{"compound": "monoclinic hafnium dioxide", "system": "Zr_{Hf}-Ti_{Hf}, charge +1, spin 1/2, about C1 symmetry, nucleus: Hf with 7 O at 2.03 to 2.27 Å, 2.27 Å from the atom with the most spin", "method": "HSE06 hybrid DFT", "remark": "hardly checked against measurements for such a metal; the isotropic part lacks core polarization", "¹⁷⁷Hf HFC principal value A_ii (lowest in magnitude) [MHz]": -11.7, "hafnium-177 hyperfine interaction tensor eigenvalue with the middle absolute value [MHz]": -12.3, "¹⁷⁷Hf A-tensor eigenvalue of largest magnitude [MHz]": -13.8}